Simulation summary

When the neutral selenium vacancy in trigonal Bi4GeSe7 (space group P-3m1) is calculated with r2SCAN+D4, the net magnetic moment of the vacancy supercell relative to the pristine supercell is 0.00 Bohr magnetons. When the neutral copper vacancy in monoclinic Cu2Ga2Te3S (space group C2) is calculated with DFT (r2SCAN), the net magnetic moment of the vacancy supercell relative to the pristine supercell is 0.00 Bohr magnetons. When the neutral cadmium vacancy in orthorhombic Mg2Cd3Se5 (space group Cmc21) is calculated with r2SCAN+rVV10, the net magnetic moment of the vacancy supercell relative to the pristine supercell is 0.00 Bohr magnetons. We ran r2SCAN+rVV10 on the neutral arsenic vacancy in monoclinic SbAs3Se6 (space group P21/m) and found that its net magnetic moment of the vacancy supercell relative to the pristine supercell is 0.00 Bohr magnetons. We ran DFT (r2SCAN) on the neutral oxygen vacancy in orthorhombic Li5Ti7O16 (space group Pnnm) and found that its net magnetic moment of the vacancy supercell relative to the pristine supercell is 0.81 Bohr magnetons. When the neutral selenium vacancy in defect chalcopyrite cadmium indium selenide is calculated with r2SCAN+rVV10, the net magnetic moment of the vacancy supercell relative to the pristine supercell is 0.00 Bohr magnetons. When the neutral carbon vacancy in orthorhombic ThCoC2 (space group Amm2) is calculated with DFT (r2SCAN), the net magnetic moment of the vacancy supercell relative to the pristine supercell is 2.17 Bohr magnetons. We ran r2SCAN+rVV10 on the neutral silicon vacancy in monoclinic Tl4SiS4 (space group Cc) and found that its net magnetic moment of the vacancy supercell relative to the pristine supercell is 0.00 Bohr magnetons. We ran DFT (r2SCAN) on the neutral platinum vacancy in cubic LiPtBi (space group F-43m) and found that its net magnetic moment of the vacancy supercell relative to the pristine supercell is 0.00 Bohr magnetons. We ran r2SCAN+rVV10 on the neutral silver vacancy in monoclinic Ag2In2Se3S (space group C2) and found that its net magnetic moment of the vacancy supercell relative to the pristine supercell is 0.00 Bohr magnetons. We ran r2SCAN+rVV10 on the neutral silver vacancy in tetragonal Ag2MgSiSe4 (space group I-4) and found that its net magnetic moment of the vacancy supercell relative to the pristine supercell is 0.00 Bohr magnetons. When the neutral tellurium vacancy in orthorhombic Sc5Sb4Te (space group Immm) is calculated with r2SCAN+rVV10, the net magnetic moment of the vacancy supercell relative to the pristine supercell is 0.00 Bohr magnetons. We ran DFT (r2SCAN) on a neutral N vacancy in Tb3ThN4 (space group Cmmm) (remark: 4f moments left out) and found that its net magnetic moment of the vacancy supercell relative to the pristine supercell is 0.00 Bohr magnetons. We ran r2SCAN+U on a neutral O vacancy in AgMnVO4 (space group Pnma) and found that its net magnetic moment of the vacancy supercell relative to the pristine supercell is 0.00 Bohr magnetons. We ran DFT (r2SCAN) on the neutral magnesium vacancy in orthorhombic Mg2Pt3In (space group Cmmm) and found that its net magnetic moment of the vacancy supercell relative to the pristine supercell is 0.00 Bohr magnetons. We ran DFT (r2SCAN) on the neutral oxygen vacancy in tetragonal Ba4Hf3O10 (space group I4/mmm) and found that its net magnetic moment of the vacancy supercell relative to the pristine supercell is 0.00 Bohr magnetons.